Computed values

compound; system; method; remark; core-level Al 2p binding energy (from the Fermi level, calibrated to one measured line) [eV]
monoclinic ZrO2(010) between TiN(001) electrodes; "added Al atom (bonded to 5 O at 1.78 to 1.97 Å; 2.4 Å into the monoclinic ZrO2(010) from the electrode's outer plane) at Al on N's site (2.4 Å into the monoclinic ZrO2(010) from the electrode's outer plane) in a stack"; LAK ΔSCF on r2SCAN geometries; "atoms' shifts narrowly missed their lab check; one small model of the interface; the stack has a lower, rebuilt form; includes a wider rearrangement of the stack; atoms move off their sites; the stack's own moments are left out; the oxide's binding energies are probably too high"; 75.37
Mo/a-Al2O3/Mo junction with (110)-oriented electrodes; "Al atom (bonded to 3 O at 1.81 to 1.83 Å and 1 Mo at 2.70 Å; 2.3 Å into the amorphous Al2O3 from the electrode's outer plane) in a stack"; PBEsol ΔSCF on r2SCAN geometries; "atoms' shifts narrowly missed their lab check; one small model of the interface; the stack has a lower, rebuilt form; the oxide's binding energies are probably too high"; 74.04